We ran r2SCAN meta-GGA on Cu_i× in Na3As-type trisodium antimonide (supercell of 24 atoms) and found that its largest shift of a host atom is 2.644 Å.